First-principles data

According to r²SCAN+rVV10, the interface between V(110) and La<sub>2</sub>SiO<sub>5</sub>(−101) has an interfacial distance of 1.49 Å. According to r²SCAN+rVV10, the interface between Al(001) and β-gallia-type Ga<sub>2</sub>O<sub>3</sub>(010) has an interfacial distance of 1.35 Å. According to r²SCAN+rVV10, the interface between Al<sub>3</sub>Sc(111) and NiSi<sub>2</sub>(110) has an interfacial distance of 2.15 Å. At the r²SCAN+rVV10 level, Pb(111) on Si-ended La2SiO5(010) (X1 oxyorthosilicate structure) shows an interfacial distance of 2.48 Å. At the r²SCAN+rVV10 level, NiAl(110) on CaO(110) (rock salt structure) shows an interfacial distance of 2.29 Å. At the r²SCAN+rVV10 level, the interface between Sr(001) and TaN-terminated ε-TaN-type TaN(0001) shows an interfacial distance of 1.89 Å. According to r²SCAN+rVV10, the interface between Ru(0001) and NaCl(110) has an interfacial distance of 2.67 Å. At the r²SCAN+rVV10 level, the interface between TiN(001) and Pb-terminated PbTiO<sub>3</sub>(100) shows an interfacial distance of 2.26 Å. According to r²SCAN+rVV10, Re(0001) on BaO-ended BaSnO3(001) (cubic perovskite structure) (remark: the interface didn't stay intact) has an interfacial distance of 2.22 Å. According to r²SCAN+rVV10, the interface between Al(111) and SrF<sub>2</sub>(110) has an interfacial distance of 2.56 Å. According to r²SCAN+rVV10, Au(111) on GeO2(110) (rutile structure) has an interfacial distance of 2.07 Å. At the r²SCAN+rVV10 level, Ir(001) on MgTiO3(0001) (ilmenite structure) shows an interfacial distance of 2.31 Å. According to r²SCAN+rVV10, the interface between Cu(111) and CaWO<sub>4</sub>(001) has an interfacial distance of 2.26 Å. According to r²SCAN+rVV10, the interface between Cr(110) and MoB(112) has an interfacial distance of 1.79 Å. According to r²SCAN+rVV10, the interface between Pt(111) and AlF<sub>3</sub>(01−12) has an interfacial distance of 2.36 Å. According to r²SCAN+rVV10, the interface between CuZn(110) and PbF<sub>2</sub>(111) has an interfacial distance of 2.04 Å.